Q: What does PBEsol give for Sr3Cd2InAl6Sb3 [P31m] (remark: doubtful: the cell and its end members may not have kept one structure)?
A: The energy of mixing from SrInAl2Sb and SrCdAl2Sb in the P3m1 structure is 3.956 meV/atom.

Q: What does PBE+D4 give for the Ga2AlSb3 (100) surface [I-4m2] (6.6 Å film)?
A: The ionization energy is 4.75 eV.

Task: estimate the r²SCAN result for ordered IrSi0.25Ge0.75 [R3].
Answer: density of states within about 0.4 eV of the Fermi level 0.166 states/eV per atom

Q: What does HSE06@PBE give for the (010) surface of AlTaO4 [Pbcn] (5.6 Å film)?
A: The calculated smallest direct gap is 6.339 eV.

Task: estimate the PBE result for HfZrGeSiO8 [I-4].
Answer: calculated band gap 4.36 eV

Q: What does PBE give for a N_O center (next to 1 Al and 2 Nb) in AlNbO4 [Pbcn] (1 in 32)?
A: The net spin moment of the cell is 1 μB and the largest spin moment on one atom is 0.877 μB.

Q: What does PBEsol give for Bi substituting for Si in TaSiC2 [P3m1] (1 in 9)?
A: The lattice constant a is 3.225 Å, the lattice constant c is 5.592 Å, the mean distance from the doped site to its 4 nearest neighbours is 2.345 Å and the change in volume per atom is 3.297 %.

Task: estimate the LDA result for Ni3RuGeSi [Pmn21] (remark: doubtful: it includes the strain energy of another functional's geometry).
Answer: energy of mixing from Ni4GeSi and Ru4GeSi in the Pmn21 structure -16.90 meV/atom